First-principles data

Crystal  Space group  System  Theory  Remark  Result
L11 CuNi  R-3m, no. 166  (11-20) surface, 7.4 Å film  LDA (VWN)  doubtful: it includes the strain energy of another functional's geometry  surface energy 2.6 J/m²
BaLa2HfO6  -  (001) film, about 9 Å thick (on the ordered crystal's own axes)  GGA-PBEsol  -  ionization energy 4.0 eV
InGaAsBi  Pmm2  neutral In-on-Bi antisite, under +2.4% of biaxial strain in the (100) plane ({100} on the underlying tetragonal axes), 32-atom cell, from the pure elements  GGA-PBE  -  formation energy 0.2 eV
hexagonal GaTe  -  -  PBE+D3(BJ)  doubtful  density of states within about 0.2 eV of the Fermi level 0.015 states/eV per atom